Simulation summary

Within DFT-PBEsol, Li4NiPdAs4 in C2/m, #12 (+1% biaxial strain in the (001) plane) is found to have a longest distance from Ni to its first shell of neighbours of 2.770 Å and a strain normal to the (001) plane of -0.406 %.

Within DFT-PBEsol, Mg4Ni3 in C2/m, #12 (-3% biaxial strain in the (001) plane) is found to have a longest distance from Ni to its first shell of neighbours of 2.723 Å and a strain normal to the (001) plane of 4.089 %.

Within DFT-PBEsol, FeNiB2 in Pmc21, #26 (+2.25% biaxial strain in the (001) plane) is found to have a longest distance from Ni to its first shell of neighbours of 2.154 Å and a strain normal to the (001) plane of -2.169 %.

ordered Ni2Ge0.5Si0.5 in Pmmn, #59 was studied in DFT-PBE, where its longest distance from Ni to its first shell of neighbours equals 2.726 Å.

Within DFT-PBEsol, Pt2Ni2SiGe3 in Pm, #6 (-1% biaxial strain in the (001) plane) is found to have a longest distance from Ni to its first shell of neighbours of 2.873 Å and a strain normal to the (001) plane of 1.218 %.

Within DFT-PBE, MnP-type nickel monosilicide in Pnma, #62 (+1% uniaxial strain along [001]) is found to have a longest distance from Ni to its first shell of neighbours of 2.726 Å and a mean transverse strain of -0.315 %.

Within DFT-PBEsol, Cu2NiSn in Pmmn, #59 (+4.5% biaxial strain in the (001) plane) (remark: doubtful) is found to have a longest distance from Ni to its first shell of neighbours of 2.754 Å.

Within DFT-PBE, CoNiGeSi in P21, #4 (+1.6% biaxial strain in the (001) plane) is found to have a longest distance from Ni to its first shell of neighbours of 2.861 Å and a strain normal to the (001) plane of -1.608 %.